Simulation summary

F at the (11$\bar{2}$2)[1$\bar{1}$00] symmetric tilt grain boundary in hcp Ru, GB solute coverage = 1.06 atoms nm⁻²
functional: RPBE
remark: the same calculation in r2SCAN missed its lab check
segregation energy from its most stable site in bulk Ru (negative if bound) (most stable site): -0.93 eV